Q: What does r2SCAN meta-GGA give for tetragonal LaCo₉Ge₄ (lanthanum cobalt germanide) [I4/mcm, no. 140]?
A: The net spin moment is 0.95 μ_B/atom.